First-principles data

N8Sc3Ti5 in R-3m by Meep, on r2SCAN → contrast of the mask's dense lines 98.3 %, mask's difference in best focus between two pitches 6.2 nm
LaLi2O7Ta2 in I4/mmm by r2SCAN → bulk modulus 115 GPa
Ga2S4Zn in I-4, temperature: 300 by Boltzmann equation in PET-MAD, on a structure that the potential relaxed and DFT didn't → mean lattice thermal conductivity at 300 K by the Boltzmann equation in a learned potential 14.16 W/(m K), lattice thermal conductivity in its best direction at 300 K by the Boltzmann equation in a learned potential 16.90 W/(m K), lattice thermal conductivity in its worst direction at 300 K by the Boltzmann equation in a learned potential 12.79 W/(m K), ratio of the best direction's lattice thermal conductivity to the worst's at 300 K by the Boltzmann equation in a learned potential 1.32, mean lattice thermal conductivity with one isotope of each element at 300 K by the Boltzmann equation in a learned potential 14.65 W/(m K), mean width of the phonons, as a share of their frequency, at 300 K by the Boltzmann equation in a learned potential 0.85 %
GeAsN3 in P21 by r2SCAN → density 4.74 g/cm³, energy above competing phases 381 meV/atom, cohesive energy 3.92 eV/atom
Ca3OZn in Pm-3m by r2SCAN → net moment 0.0 μB/atom
OZn2Zr4 in P4/mmm, spin-orbit: if heavy by phonons alone in r2SCAN, at 300 K → phonon-limited resistivity at 300 K 51.32 μΩ cm, mean free path of electrons at 300 K in r2SCAN, with any correction for spin-orbit coupling 4.0 nm
AsCuPbS3 in Pmn2_1 by at 0 K, r2SCAN+rVV10 → largest clamped Pockels coefficient r 2.51 pm/V, largest clamped n³r 62.1 pm/V, clamped n³r over the permittivity along the field in the best direction 3.63 pm/V
Pb2Y in Cmcm, (151) facet by r2SCAN (remark: perhaps lowered by a distortion) → surface energy 0.8 J/m2
CdSb2Si in I-42d, (100) facet by r2SCAN+rVV10 → surface energy 0.7 J/m2
Ba4BiOSb in I4mm, (001) facet by r2SCAN+rVV10 → surface energy 0.4 J/m2
GeMoO4 in C2/m, (20-1) facet by r2SCAN → surface energy 1.2 J/m2
AlCuTe2 in I-42d, gap: HSE06, wavelength: 1550, thickness: 500 by r2SCAN with independent particles and HSE06's gap, at 1550 nm → refractive index at 1550 nm, if that lies below the direct gap 2.86, birefringence at 1550 nm, if that lies below the direct gap 0.012
sulvanite-type Cu3TaTe4 by r2SCAN+rVV10, for one domain at 0 K → size of the longitudinal piezoelectric coefficient d along c 0.0 pC/N
GeNV3 in Cmcm by r2SCAN → density 6.78 g/cm³, energy above competing phases 18 meV/atom, cohesive energy 5.34 eV/atom, states at Fermi level 0.73 per eV per atom
Bi2O2S in Pnnm by HSE06 → calculated band gap 1.5 eV
Cl4Nb in C2/m, (31-2) facet by r2SCAN+rVV10 → surface energy 0.2 J/m2
Y3Cu3Sb4 in I-43d by r2SCAN → electronic permittivity 22.57, lowest optical vibration at Γ 77 cm⁻¹, highest vibration at Γ, with the longitudinal shift 204 cm⁻¹, mean frequency of the polar vibrations 113 cm⁻¹
Al4Se3 in Pnnm, (101) surface by r2SCAN+rVV10 (remark: perhaps lowered by a distortion) → surface energy 0.4 J/m2
Hf3N4Sc2 in C2/m by r2SCAN → density 9.82 g/cm³, energy above competing phases 77 meV/atom, cohesive energy 7.00 eV/atom, states at Fermi level 0.33 per eV per atom
SbSc4Te4 in C2/m by r2SCAN → bulk modulus 48 GPa
CoGa2O4 in Fd-3m, temperature: 300 by Boltzmann equation in PBEsol (remark: without scattering by spins) → mean lattice thermal conductivity at 300 K by the Boltzmann equation in PBEsol 20.90 W/(m K), lattice thermal conductivity in its worst direction at 300 K by the Boltzmann equation in PBEsol 20.90 W/(m K), ratio of the best direction's lattice thermal conductivity to the worst's at 300 K by the Boltzmann equation in PBEsol 1.00; vs observed: thermal conductivity 13.4 W/(m K) (spinel, single crystal, 298 K)
BaN2Si in Cmce by r2SCAN → density 5.27 g/cm³, energy above competing phases -133 meV/atom, cohesive energy 5.44 eV/atom
Mn3S6Tl in P-3m1 by r2SCAN (remark: the magnetic order is undecided) → net moment 1.0 μB/atom
Cu2GeSe2Te in Cmc2_1 by r2SCAN+rVV10 → shear modulus 29 GPa, Young's modulus 75 GPa